First-principles data

Hf₀.₅Zr₀.₅O₂:Al (Pca2₁, 6.25% cation-site substitution, 1.56% of O sites vacant for charge balance) ((001) film, 0% epitaxial strain, one Hf₁₅Zr₁₅Al₂O₆₃ SQS supercell) was studied in HSE06 on r2SCAN+rVV10 geometries (remark: not checked against measurements), where its theoretical electronic band gap (counting any defect levels) equals 5.17 eV.

the reaction IrCp(CO)2* → Ir(cyclo[CCHCHCHCH])(CO)2* + H* on Si-terminated IrSi(011) (axes b < a < c) was studied in harmonic transition-state theory on r2SCAN+rVV10//rev-vdW-DF2 (remark: the same calculation in rev-vdW-DF2 missed its lab check on barriers), where its base-10 logarithm of the forward reaction rate constant in s⁻¹ at 200 °C equals 4.3, its base-10 logarithm of the forward reaction rate constant in s⁻¹ at 300 °C equals 6.0, its base-10 logarithm of the forward reaction rate constant in s⁻¹ at 400 °C equals 7.2, its common logarithm of the rate constant of the back reaction in s⁻¹ per site, at 300 °C and unit coverages equals -0.5 and its log10 of the reaction probability per incident gas molecule at 300 °C equals 0.0.

Within r2SCAN molecular dynamics, the recoil ejection of SiF from the surface of Si(111) surface with every top-layer atom capped by a single F (SiF recoiling as a unit along the outward normal, bound to the surface by 3 Si–Si bonds, its Si initially 1.61 Å below the uppermost atom, 1.15 nm² supercell at 0 K) (remark: not checked against measurements) is found to have an outward E_kin of SiF after escape (estimate for 7.628 eV recoil) of 0.42 eV and an outward E_kin of SiF after escape (estimate for 8.811 eV recoil) of 1.71 eV.

Zn on In's site in InGaZnO4 (P2/m) (Ga and Zn ordered in rows, charge +1, spin 1, on the In site with 6 O at a mean 2.19 Å, about Cs symmetry, nucleus: Zn with 6 O at 2.05 to 2.24 Å, part of the defect, 2.09 Å from the atom with the most spin) was studied in PBEsol on HSE06 geometries (remark: the isotropic part lacks core polarization), where its isotropic hyperfine coupling constant of ⁶⁷Zn equals -20.8 MHz and its axial component (A∥ − A_iso)/2 of the ⁶⁷Zn hyperfine tensor equals -5.26 MHz.

Within HSE06+D3(BJ)//r2SCAN+rVV10, Sn_4 on α-cristobalite SiO₂(101) with 4.9 F/nm² (before reaction with the surface) (remark: the same calculation in r2SCAN+rVV10 missed its lab check; the flat form isn't level) is found to have an energy of the heaped or upright form less the flat-lying form of 0.01 eV.

An O atom (bonded to 3 In and 1 Ga; 2.75 Å from the defect) at an O vacancy (charge 0; the missing O was bonded to 3 In; nearest metals In at 1.8 Å, In at 1.8 Å, In at 2.1 Å, Ga at 3.6 Å and Zn at 3.7 Å) in amorphous phase of In-Ga-Zn-O with 3:1:2 cation stoichiometry was studied in r2SCAN meta-GGA (remark: not checked against measurements; a learned potential made the glass; with the core hole its sign may differ), where its initial-state chemical shift of the O 1s binding energy from its mean in the defect-free film equals 0.54 eV and its ΔEB(O 1s, initial state) with respect to the same site in the defect-free cell equals 0.23 eV.

Within r2SCAN meta-GGA, a F_O-Hᵢ pair in monoclinic hafnium(IV) oxide (most stable configuration of each charge state) (remark: not checked against measurements) is found to have an algebraically smallest eigenvalue of Pij, the elastic dipole tensor, in the 0 charge state (positive if the crystal expands) of -2.5 eV, an intermediate eigenvalue of the elastic dipole tensor in charge state 0 (positive for lattice expansion) of 1.7 eV and a P1 in the 0 charge state (elastic dipole principal values ordered P1 ≥ P2 ≥ P3, positive for dilatation of the crystal) of 5.7 eV.

a polar Pca2_1 Hf₀.₅Zr₀.₅O₂(001) slab between two RuAl(110) electrodes held at the same potential (8 cation planes thick, ordered alloy, CsCl-type RuAl strained to fit the film, abrupt single-domain model, polarization counted from cubic fluorite, at the interface that the polarization points away from) was studied in r2SCAN+rVV10 (remark: not checked against measurements), where its interplanar distance from the film's interfacial cation layer to the nearest electrode plane equals 2.72 Å, its corrugation of the electrode plane nearest the film equals 0.28 Å, its QTAIM charge per unit area on the closer half of the electrode equals 3.93 e/nm², its mean Bader charge on the outermost oxygen atoms of the film equals -1.39 e and its max. height of film O above the film's terminating cation layer equals 1.57 Å.

a single Mo adatom on Ru(0001) under 1.5% of biaxial tension was studied in r2SCAN+rVV10 (remark: this method missed its lab check on metal adatoms), where its E_ads (vs. isolated atom, negative = bound) equals -5.180 eV.

Ga₂O₃ (gallium sesquioxide) (C2/m) (β-Ga₂O₃-type cell with a longest and b shortest, β = 104°, compressive strain applied along [010], otherwise stress-free) was studied in r2SCAN meta-GGA (remark: past the first instability in r2SCAN), where its relative volume change at 24% compressive strain equals -13.7 %, its relative volume change at 26% compressive strain equals -15.3 %, its relative volume change at 28% compressive strain equals -16.6 % and its relative volume change at 30% compressive strain equals -17.6 %.

Within HSE06-D3//r2SCAN+rVV10, 1,3-dimethylimidazol-2-ylidene adsorbed on 4H-SiC(0001), with one OH on each top Si atom (coverage 1.02 per nm², reacted: C5H9N2 (with H from the surface, unbound)) (remark: not checked against measurements; an idealized termination; other products may be lower) is found to have a reactive adsorption energy E_ads vs. gas-phase adsorbate (more negative = stronger binding) of -0.93 eV.

Within HSE06 on r2SCAN+rVV10 geometries, In,Nb-codoped polar orthorhombic ZrO₂ (Pca2₁) with 3.12% In and 3.12% Nb on the cation sites (at zero stress, one Zr₃₀InNbO₆₄ SQS realization, spatially uniform switching, roles of polar and spacer layers exchanged) (remark: the band's highest image may be no saddle; another path to the same state is lower) is found to have a theoretical electronic band gap (at the transition state) of 5.23 eV.

Within transition-state theory on optB88-vdW//r2SCAN+rVV10, the reaction [C6H5N]H* + Ru(EtCp)2 → [C6H5N]Ru(EtCp)* + EtCpH (Ru(EtCp)2 = bis(ethylcyclopentadienyl)ruthenium) at a full inhibitor layer of aniline (bound by aniline → C6H6N* + ½ H2; 2.0 per nm²), less one molecule per cell, on bare cobalt(0001) (in-plane cell area 1.47 nm², pressure of the gas 10 Pa) (remark: not checked against measurements; with estimated vibrations) is found to have a log10(net TOF / s⁻¹) at 150 °C, without competing reactions of -12.9, a log10(net TOF / s⁻¹) at 250 °C, without competing reactions of -10.7 and a log10(net TOF / s⁻¹) at 350 °C, without competing reactions of -9.1.

pseudomorphic Al on bare WC(0001), ending in W was studied in rev-vdW-DF2 (remark: the same calculation in r2SCAN+rVV10 missed its lab check on wetting), where its formation energy per atom of monolayer 1 relative to the unstrained bulk metal (negative = wetting) equals -0.79 eV, its layer 2 addition energy per atom, relative to the equilibrium bulk metal equals -0.28 eV, its layer 3 addition energy per atom, relative to the equilibrium bulk metal equals -0.02 eV, its excess surface energy of the monolayer-covered substrate over the bare substrate, bulk-metal reference equals -1.73 J/m² and its binding energy per atom of the first monolayer relative to free atoms (positive = bound) equals 4.14 eV.

the GaH(PH₃)⁻ + H dissociation channel of electron attachment to an isolated GaH₂(PH₃) molecule was studied in ωB97M-V//ωB97X-D3(BJ) (remark: not checked against measurements), where its 0 K thermochemical threshold energy equals 1.75 eV.

an O vacancy near the interface of HfO₂/SiO₂ on the (001) surface of Si (0.1 Å into the amorphous HfO2 from interface 2, the first interface of SiO2 with HfO2, at a site bonded to 2 Hf + 1 Si) was studied in HSE06 hybrid DFT (remark: one site in one model; one charge is only metastable; the glass itself may hold the carrier; a nearby site is lower; a lower state of another sort isn't counted; not converged with the cell's size; this method missed its lab check), where its thermodynamic charge-state transition energy (0/-1) from the top of the silicon valence band equals 1.49 eV, its thermodynamic transition level (0/-1), energy below the conduction band minimum of Si equals -0.37 eV, its thermodynamic transition level ε(0/-1) relative to the valence band maximum of amorphous SiO₂ equals 5.00 eV, its depth of the (0/-1) defect level below the conduction band edge of amorphous SiO₂ equals 2.48 eV, its thermodynamic transition level ε(0/-1) relative to the valence band maximum of amorphous HfO₂ equals 4.69 eV and its depth of the (0/-1) defect level below the conduction band edge of amorphous HfO₂ equals 0.87 eV.

Within optB86b-vdW on r2SCAN geometries, W migration by the vacancy mechanism in RuTi (Pm-3m) (on Ti's site, paired with a vacancy of Ti) (remark: not checked against measurements; activation energies built on it missed their lab check) is found to have a migration barrier in all three dimensions of 3.58 eV and an energy of the highest solute–vacancy exchange transition state above the lowest-energy solute–vacancy pair of 3.58 eV.

gaseous WCl⁺ (quintet, cation of: tungsten monochloride) was studied in ωB97X-D3(BJ), where its zero-point vibrational energy equals 0.030 eV and its harmonic vibrational wavenumber equals 483 cm⁻¹.

oxygen vacancy near the a-Al₂O₃/a-InGaZn₄O₇ interface (2.6 Å into the amorphous InGaZn4O7 from interface 2, total charge +2, reaction: H in the O vacancy + H on a nearby anion → the vacancy + H2) was studied in r2SCAN meta-GGA (remark: one path at one site in one model; the reactants have a lower arrangement; not checked against measurements), where its energy barrier from the initial state to the transition state equals 0.38 eV and its ΔE = E_final − E_initial equals -0.05 eV.

Within transition-state theory on r2SCAN+rVV10, one HF molecule in a-C:H with 36 at.% H (modeled as C₉₆H₅₄) (bottleneck of one simulation cell, 26-membered C ring, centred 1.44 Å from the closest atom of the pristine glass, closest contact H···C 1.64 Å) (remark: not checked against measurements; the glass is a bond-switching model; uncertain by an order of magnitude or more; a real film may be far more permeable) is found to have a log10 of that cell's dilute-gas permeability in mol/(m s Pa) at 200 °C of -24.3 and a log10 of that cell's dilute-gas permeability in mol/(m s Pa) at 400 °C of -21.6.

Within rev-vdW-DF2, SiMe3(OH) adsorbed on bare C54-TiSi2(001) (non-dissociative adsorption, θ = 0.64 nm⁻²) (remark: not checked against measurements; the thin slab distorts; the surface is metastable, as it has a lower form) is found to have a ΔE_ads (negative means binding) of -1.25 eV.

Within r2SCAN+rVV10, the ligand transfer Cl* + HCOOH → HCOO* + HCl, which hands HCOO to a top Zn atom (originally bonded to 4 Cl) on δ-ZnCl₂(100) surface (1.82 nm² surface cell) is found to have an O-Zn separation at the saddle point (bond formed in the reaction) of 1.93 Å, a H-Cl separation at the saddle point (bond formed in the reaction) of 1.39 Å, a H-O separation at the saddle point (bond broken in the reaction) of 1.47 Å, a Cl-Zn interatomic distance at the saddle point, shorter of two bonds the reaction breaks of 2.53 Å, a Cl-Zn distance at the transition state, a bond that the reaction breaks, longer of two of 5.21 Å and a lower bound on the imaginary-mode wavenumber of the transition state of 265 cm⁻¹.

Within B3LYP-D4/C-PCM, the second intermediate in the aqueous cleavage of the Zr-N bond of Zr(OH)3-NH2 (a cluster model of the oxidised surface of a nitride of Zr) by H3PO4 (3 further explicit waters, etchant at 1 mol/L, a path on which the metal first binds the new group; at this point: with the bond whole and a new group other than water on the metal) is found to have a Zr-N bond distance (bond to the leaving group) of 2.354 Å.

Within transition-state theory on r2SCAN+rVV10, the reaction O-H* + Ru(tmm)(CO)3 → O-Ru(CO)3(tmm·H)* (Ru(tmm)(CO)3 = tricarbonyl(trimethylenemethane)ruthenium) at a full inhibitor layer of trimethoxy(propyl)silane (bound by Si(nPr)(OMe)3 + H* → SiC5H13O2* + CH4O; 1.8 per nm²) on TiN(111) + 1 ML O (next-layer N sites) + 1/3 ML H (on O) (in-plane cell area 1.62 nm², pressure of the gas 10 Pa) (remark: not checked against measurements; from a constrained structure, not a true saddle; with estimated vibrations) is found to have a log10(ν / s⁻¹) of the reaction out of the adsorbed state at 250 °C of 13.3 and a log10(k/s⁻¹) from the adsorbed state at 250 °C of -2.9.